Computed values

SbVSe4 [P2/m], 2D slab, 2-layer
functional: LDA
remark: doubtful
cleavage energy: 0.27 J/m2

GaVC2 [P3m1]
functional: PET-OMAD-S (machine-learned potential)
lowest optical phonon at the zone centre (negative if imaginary): 81.52 cm⁻¹

PdNiSi2 [Pmn2_1], Ag on the Pd site, 1 of 8 replaced
functional: GGA-PBEsol
substitution energy: 2.16 eV

C15 ZrFe2, Cu on the Fe site, 1 of 16 replaced
functional: GGA-PBEsol
density of states within about 0.4 eV of the Fermi level: 0.956 states/eV per atom
spin polarisation near the Fermi level: -16.93 %
net spin moment of the cell: 21.11 μB
largest spin moment on one atom: 1.775 μB

HfZr2N3 [I4/mmm], C on the N site (next to 4 Hf and 2 Zr), 16.7% C substitution
functional: r²SCAN
lattice constant a: 3.239 Å
lattice constant c: 13.77 Å
mean distance from the doped site to its 6 nearest neighbours: 2.287 Å
change in volume per atom: 1.238 %

Sb4Sn3Ge5 [P2]
functional: GGA-PBE
remark: doubtful: the cell and its end members may not have kept one structure
energy of mixing from SbSn2 and SbGe2 in the P2 structure: 8.388 meV/atom

ScGe2SbTe5 [P3m1], Al on the Ge site (site 1 of 2), 1 of 8 replaced
functional: SevenNet-0 (machine-learned potential)
remark: doubtful: it includes the strain energy of another functional's geometry
substitution energy: -0.21 eV

MoAsI [R3m], 2D slab, 1-layer slab
functional: LDA
computed band gap: 0.27 eV

RuNbO4 [Cmmm]
functional: GGA-PBEsol
density of states within about 0.2 eV of the Fermi level: 0.689 states/eV per atom
shear modulus (Hill average): 78.73 GPa
Young's modulus (Hill average): 214.4 GPa

body-centered tetragonal In
functional: r²SCAN
density of states within about 0.4 eV of the Fermi level: 0.416 states/eV per atom

(1 0 0) KIn2Ga2 surface [I4/mmm], 11.5-Å-thick slab
functional: GGA-PBEsol
remark: doubtful
density of states within about 0.2 eV of the Fermi level: 0.433 states/eV per atom

(1 0 0) Si2CN4 surface [Aea2], 5.5-Å-thick slab
functional: GGA-PBE
surface energy: 1.23 J/m2

HfNbN2 [P3m1], neutral O interstitial, 36-atom cell
functional: GGA-PBEsol
density of states within about 0.4 eV of the Fermi level: 0.298 states/eV per atom

ZnAs2 [I4_122]
functional: r²SCAN
computed band gap: 0.71 eV
measured: ZnAs2 (P21/c): band gap = 0.9 eV (298 K)

GeSb2Te4 [R-3m]
functional: PET-OMAD-S (machine-learned potential)
energy of formation: -0.03 eV/atom
measured: formation enthalpy = -79.14 kJ/mol (layered tetradymite-like, 298 K, silver-saturated, extrapolated from 455-505 K, EMF of galvanic cells)

(1 0 0) TiW2 surface [C2/m], 11.8-Å-thick slab
functional: EAM (force field)
surface energy: 2.24 J/m2

Li3TlTe2Se [P4/mmm]
functional: PET-MAD-S 1.6 (machine-learned potential)
shear modulus (Hill average): 14.91 GPa
Young's modulus (Hill average): 38.34 GPa
highest zone-centre vibration of the computed cell: 293.9 cm⁻¹
Poisson's ratio (Hill average): 0.286
longitudinal speed of sound in a polycrystal: 3.283 km/s
transverse speed of sound in a polycrystal: 1.798 km/s

(10-10) MgAl surface [R-3m], 4.4-Å-thick slab
functional: LDA
work function: 3.70 eV

Ba4Zr3TiO12 [Im-3m]
functional: GGA-PBEsol
energy of mixing from BaTiO3 and BaZrO3 in the Pm-3m structure: 7.968 meV/atom

Si3GeSn2 [Cm]
functional: GGA-PBEsol
density of states within about 0.2 eV of the Fermi level: 0.105 states/eV per atom

rock salt PbTe
functional: MACE-MPA-0 (machine-learned potential)
bulk modulus: 39 GPa
measured: bulk modulus = 41.1 GPa (single crystal, 303.2 K, from single-crystal elastic constants)

SrYTiB2O7 [R3]
functional: revTPSS
remark: doubtful: it includes the strain energy of another functional's geometry
energy of formation: -2.75 eV/atom

(0 1 0) Ti2SiGe surface [P-6m2], 7.0-Å-thick slab
functional: revPBE
density of states within about 0.2 eV of the Fermi level: 1.062 states/eV per atom

HfSSe [P3m1], sheet, 1 layer
functional: HSE06@PBE
computed band gap: 1.57 eV